| crystal | symmetry | case | theory | remark | result |
|---|---|---|---|---|---|
| orthorhombic AuRh2Zn3 | No. 65 | - | DFT (PBEsol) | - | cell volume per atom 13.7 Å³ per atom |
| Na3InP2 | Ibam | -1% biaxial strain in the (001) plane | r2SCAN meta-GGA | - | lowest zone-centre optic mode frequency (negative when imaginary) -26.00 cm-1; average ε_∞ 6.638; zero-frequency electronic refractive index (directional average) 2.576 |
| tetragonal F2MnO2Sr2 | No. 139 | - | MACE-MPA-0 (machine-learned potential) | not the ground state; doubtful: it relaxed to a cell whose proportions differ from the given one's by over 8% | G_Hill 38.14 GPa; polycrystalline Young's modulus (Hill) 96.88 GPa; C11 127.3 GPa; C12 74.49 GPa; C13 31.03 GPa; C33 114.7 GPa |
| Ba2Ga4SeS3Te4 | Pm | - | DFT (PBEsol) | - | polycrystalline longitudinal sound velocity 3.205 km s⁻¹; polycrystalline transverse sound velocity 1.814 km s⁻¹; elastic Debye temperature θ_D 192.3 K |